## Zr6PdBi2 (#157), neutral zirconium-site vacancy (V_Zr) (14-fold site), 27 atoms per supercell, pure elements as reference
optB88-vdW results
remark: doubtful: it includes the strain energy of another functional's geometry
formation energy: 2.05 eV

## Ba3RuN3 (#176), neutral nitrogen-site vacancy (V_N), 28 atoms per supercell, pure elements as reference
r2SCAN results
formation energy: 1.55 eV